First-principles data

With r²SCAN+rVV10//rev-vdW-DF2, we obtain for the reaction Cu(P(CH3)3)Cp(g) + 5/18 Al(C2H5)3(g) → Cu(s) + 5/18 Al(C2H5)2Cp(g) + 5/6 CpH(g) + P(CH3)3(g) (remark: this method missed its lab check, putting depositions too far uphill) a ΔE_el for the reaction of -0.11 eV, a free energy change of the reaction at 200 °C, 1 bar of each gas of -0.65 eV, a free energy change of the reaction at 300 °C, 1 bar of each gas of -0.74 eV and a free energy change of the reaction at 400 °C, 1 bar of each gas of -0.84 eV.
Calculations on the reaction Mo((CH3)3CN)2(N(CH3)2)2(g) + Si2H6(g) → MoSi2(s) + 2 (CH3)3CNH2(g) + 2 CH3NCH2(g) + 2 H2(g) with optB88-vdW//rev-vdW-DF2 (remark: this method missed its lab check, putting depositions too far uphill) yield a ΔE_el for the reaction of -0.33 eV, a free energy change of the reaction at 200 °C, 1 bar of each gas of -2.82 eV, a free energy change of the reaction at 300 °C, 1 bar of each gas of -3.33 eV and a free energy change of the reaction at 400 °C, 1 bar of each gas of -3.83 eV.
Calculations on the reaction Ru(Me-amd)2(CO)2(g) + HCHO(g) → Ru(s) + 2 C2H2(g) + 4 HCN(g) + 3 CO(g) + 6 H2(g) (Me-amd: N,N'-dimethylacetamidinate) with r²SCAN+rVV10//rev-vdW-DF2 (remark: this method missed its lab check, putting depositions too far uphill) yield a ΔE_el for the reaction of 15.84 eV, a free energy change of the reaction at 200 °C, 1 bar of each gas of 5.25 eV, a free energy change of the reaction at 300 °C, 1 bar of each gas of 3.44 eV and a free energy change of the reaction at 400 °C, 1 bar of each gas of 1.61 eV.
With optB88-vdW//rev-vdW-DF2, we obtain for the reaction Ir(CH2CHCH2)3(g) → Ir(s) + CH2CCH2(g) + 3 C2H2(g) + 5/2 H2(g) (remark: this method missed its lab check, putting depositions too far uphill) a ΔE_el for the reaction of 7.25 eV, a free energy change of the reaction at 200 °C, 1 bar of each gas of 2.45 eV, a free energy change of the reaction at 300 °C, 1 bar of each gas of 1.61 eV and a free energy change of the reaction at 400 °C, 1 bar of each gas of 0.78 eV.
With RPBE//rev-vdW-DF2, we obtain for the reaction MoCp(CO)2(NO)(g) + 4 H2(g) → Mo(s) + HCN(g) + 3 CO(g) + 3 CH4(g) (remark: this method missed its lab check, putting depositions too far uphill) a ΔE_el for the reaction of -1.14 eV, a free energy change of the reaction at 200 °C, 1 bar of each gas of -2.59 eV, a free energy change of the reaction at 300 °C, 1 bar of each gas of -2.96 eV and a free energy change of the reaction at 400 °C, 1 bar of each gas of -3.32 eV.
With rev-vdW-DF2, we obtain for the reaction Ti(CH3)Cl3(g) + 7/2 SiH3CH3(g) → TiSi2(s) + 3/2 SiCl2(g) + 3 H2(g) + 9/2 CH4(g) (remark: this method missed its lab check, putting depositions too far uphill) a ΔE_el for the reaction of -0.30 eV, a free energy change of the reaction at 200 °C, 1 bar of each gas of -2.46 eV, a free energy change of the reaction at 300 °C, 1 bar of each gas of -2.92 eV and a free energy change of the reaction at 400 °C, 1 bar of each gas of -3.38 eV.